When rock-salt BaTe (Fm-3m) (-1.2% uniaxial strain along [001]) is calculated with PBEsol0, the calculated minimum vertical band gap is 3.318 eV.